DFT results

formula, symmetry, theory, remark, result
KCoS2, #160, HSE06 hybrid DFT, -, formation energy -0.8 eV/atom
CaAuGa6, #123, MACE-MPA-0 (machine-learned potential), -, polycrystalline shear modulus in the Voigt-Reuss-Hill approximation 18.33 GPa; VRH-averaged elastic modulus E 49.38 GPa; elastic modulus C11 70.90 GPa; elastic modulus C12 36.19 GPa; elastic modulus C13 48.64 GPa; elastic modulus C33 81.53 GPa
Rb2PoBr6, #87, DFT (PBEsol), -, atomic volume 35 A^3/atom
Sc4Cu4O4SSe3, P4mm, DFT (PBEsol), doubtful, c-axis lattice thermal conductivity at 300 K 0.680 W/m·K
AgSn, #63, HSE06 hybrid DFT, doubtful: it relaxed to a cell whose proportions differ from the given one's by over 8%, atomic volume 22 A^3/atom
Y2AgGe, Amm2, SCAN, -, computed electronic band gap 0.0 eV
gallium(III) arsenide, #194, PET-OMAD-S (machine-learned potential), -, energy difference ΔE with respect to the zincblende phase 287.6 meV/atom
Si2Sn, #129, DFT-LDA, -, density of states within about 0.2 eV of the Fermi energy 0.317 states/eV per atom